[r2SCAN with HSE06 band edges] MgZn2As2O8 (P21/c), aluminum on the magnesium site, at the allowed chemical potentials that minimize its formation energy (remark: further charges may be stable): charge-state +1 formation energy (EF at the VB maximum) = -2.25 eV, charge-state -1 formation energy (EF at the VB maximum) = 6.68 eV
[r2SCAN+rVV10 with HSE06 band edges] InBiBa2Se5 (Cmc21), tin on the indium site, at the allowed chemical potentials that minimize its formation energy: charge-state +1 formation energy (EF at the VB maximum) = -1.01 eV, charge-state -1 formation energy (EF at the VB maximum) = 1.70 eV